{"formula": "RbAgGaF6", "sg": "C2", "case": "(100) surface, 5.7 Å film", "xc": "PBEsol", "surface energy [J/m2]": 0.28}
{"formula": "TaGa2Al", "case": "(100)-oriented slab, about 11 Å thick ({110} on the underlying tetragonal axes), with Cd for the outermost Al", "xc": "PBEsol", "density of states within about 0.2 eV of the Fermi level [states/eV per atom]": 0.489}
{"formula": "orthorhombic Mg8AuAl2", "sg": "Immm", "xc": "OFR2", "remark": "doubtful: it includes the strain energy of another functional's geometry", "formation energy [eV/atom]": -0.11}
{"formula": "orthorhombic TaMn2Cr3", "sg": "Amm2", "xc": "PET-OMat-S (machine-learned potential)", "bulk modulus [GPa]": 205}
{"formula": "tetragonal Fe5CoNi4(110) slab", "sg": "P4/mmm", "case": "3.5 Å film", "xc": "HSE12s", "magnetic moment [μB/atom]": 2.26}
{"formula": "Hf3ZrS4Se4", "sg": "P2/m", "case": "Sb substituting for Se (next to 3 Hf), 1 in 8", "xc": "HSE06+D3(BJ)", "calculated gap between filled and empty levels [eV]": 0.000}
{"formula": "rhombohedral Nb2WTiC4(11-20) slab", "sg": "R3m", "case": "6.2 Å film", "xc": "HSE06", "density of states within about 0.2 eV of the Fermi level [states/eV per atom]": 0.312}
{"formula": "Ga2Al3As3Sb2", "sg": "Imm2", "xc": "HSE06", "calculated smallest direct gap [eV]": 1.398}
{"formula": "ScZr4N4", "sg": "I4/m", "case": "(001) surface, 4.5 Å film", "xc": "PBEsol", "density of states within about 0.2 eV of the Fermi level [states/eV per atom]": 0.391}
{"formula": "Te2As2Se", "case": "neutral As antisite on the Se site in a sheet, 60-atom cell", "xc": "r²SCAN", "calculated widest gap near the Fermi level [eV]": 0.887, "calculated gap between filled and empty levels [eV]": 0.000}
{"formula": "orthorhombic Lu6AsS4", "sg": "Cmcm", "xc": "PBEsol", "density of states within about 0.4 eV of the Fermi level [states/eV per atom]": 0.502}
{"formula": "orthorhombic Ba2Ir3AgSn4", "sg": "C222", "case": "Bi-for-Sn substitution (site 1 of 3), 1 in 12", "xc": "OFR2", "density of states within about 0.4 eV of the Fermi level [states/eV per atom]": 0.669}
{"formula": "tetragonal Ti2WP2", "sg": "P4/mbm", "xc": "PBEsol+DMFT", "largest lasting moment of a d shell in the paramagnet [μB]": 0.110, "largest instantaneous moment of a d shell [μB]": 1.609, "mass enhancement of the quasiparticles": 1.093}
{"formula": "tetragonal Sc5SnBi4", "sg": "I4/m", "case": "As-for-Bi substitution, 1 in 12", "xc": "HSE06", "substitution energy [eV]": -1.19}
{"formula": "hexagonal Y3Au5", "sg": "P-62m", "xc": "r²SCAN", "bulk modulus [GPa]": 100}
{"formula": "CaTi2O4-type magnesium aluminium oxide", "case": "Na-for-Al substitution, 8.33% Na", "xc": "LDA", "calculated widest gap near the Fermi level [eV]": 4.801, "calculated gap between filled and empty levels [eV]": 0.000}